DFT results

Crystal & Method & Remark & Base-10 logarithm of the doping limit per cm³ \\
\hline
BAs, doped with 10^18.75 cm⁻³ Be, grown at 900 °C with anion share 1 & VASP (PBEsol with hybrid band edges) & in holes, at the solubility limit & 19.22 \\
4H-SiC, doped with 10^20.1 cm⁻³ Al, grown at 2200 °C with anion share 1 & our DFT code (r2SCAN) & in holes, at the solubility limit & 20.65 \\
ZnTe:Li,S ([Li] = 10^16.3 cm⁻³, [S] = 10^20.7 cm⁻³) grown at 770 °C with anion share 0.96 & HSE (33% exact exchange) defect energies in mass action & in holes, at the solubility limit & 19.44 \\
WS2, doped with 10^20.7 cm⁻³ Nb, grown at 700 °C with anion share 0.7 & VASP (PBEsol) & in holes, at the solubility limit & 20.61 \\
GaSe:Zn (N_Zn = 10^18 cm⁻³, T$_{growth}$ = 900 °C, anion share = 0.8) & VASP (PBEsol with hybrid band edges) & in holes, at the solubility limit & 15.47 \\
germanium (dopant: gallium, concentration: 10^19 atoms/cm³, growth temperature: 900 °C) & VASP (PBEsol) & in holes, at the solubility limit & 20.96 \\
GaAs, doped with 10^18.45 cm⁻³ Be, grown at 830 °C with anion share 0.4 & VASP (PBEsol with hybrid band edges) & in holes, at the solubility limit & 19.88 \\
SnS, doped with 10^19.6 cm⁻³ Na, grown at 500 °C with anion share 0.8 & our DFT code (r2SCAN) & in holes, at the solubility limit & 20.51 \\
GaAs, doped with 10^18.1 cm⁻³ Zn, grown at 750 °C with anion share 0 and 10^−2 bar of hydrogen, annealed at 500 °C & VASP (PBEsol with hybrid band edges) & in holes, at the solubility limit & 19.05 \\
SnSe:Na (N_Na = 10^18.2 cm⁻³, T$_{growth}$ = 310 °C, anion share = 1) & VASP (PBEsol with hybrid band edges) & in holes, at the solubility limit & 19.46 \\